First-principles data

optB88-vdW//r²SCAN+rVV10 predicts that the reaction Hf(NMe2)4 → C8H23HfN4* + H* (by C-H scission; Hf(NMe2)4 = tetrakis(dimethylamido)hafnium) at a full inhibitor layer of aniline (bound by aniline → C6H6N* + ½ H2; 3.3 per nm²) on pristine Ru(10-10) (slab cell with a surface area of 0.92 nm²) (remark: not checked against measurements; its electronic state is in doubt; r2SCAN+rVV10's magnetism here may be an artefact; the inhibitors move aside, over an unknown barrier) has a ΔE_rxn (separated reactants → adsorbed products) of -0.48 eV.